Task: estimate the r²SCAN+U+V result for ZrNbI₅ [#2] (element: Nb).
Answer: average linear-response Hubbard U (r2SCAN) 3.21 eV and r2SCAN linear-response inter-site V averaged over the ligands 0.09 eV

Q: What does r²SCAN+U+V give for KCuMnS₂ [#119] (element: Mn)?
A: The average linear-response Hubbard U (r2SCAN) is 5.03 eV and the r2SCAN linear-response inter-site V averaged over the ligands is 0.22 eV.